DFT results

With PBEsol, we obtain for monoclinic BaMgB2O5 (C2) ((100)-plane biaxial strain: -0.5%) an energy relative to the unstrained cell of 0.213 meV/atom and a mean in-plane stress, positive in tension of -0.531 GPa.

With mBEEF, we obtain for Hg$_3$BeTeS$_3$ (R3m) (-1.6% uniaxial strain parallel to [1$\bar{1}$00]) an energy relative to the unstrained cell of 0.975 meV/atom and a uniaxial stress, positive in tension of -0.743 GPa.

With PET-OMAD-S (machine-learned potential), we obtain for AlBN$_2$ (P$\bar{4}$m2) (under biaxial strain of +2% in the (001) plane) an energy relative to the unstrained cell of 9.557 meV/atom and a mean in-plane stress, positive in tension of 9.144 GPa.

Calculations on β-HfMo2O8 (C2/c) (+2% biaxial strain in the (001) plane, other dimensions held) with PET-OMAD-S (machine-learned potential) yield an energy relative to the unstrained cell of 7.728 meV/atom and a mean in-plane stress, positive in tension of 4.614 GPa.